DFT results

| Formula | Case | Functional | Remark | Average E_seg per solute atom with respect to the preferred site in bulk W, negative if bound [eV] |
|---|---|---|---|---|
| bcc-W asymmetric 52.2° Σ75 (3 -4 0)/(2 -11 10) grain boundary with H impurities | lowest-energy decoration found, 2.66 solute atoms per nm² | PBEsol | not checked against measurements | -1.14 |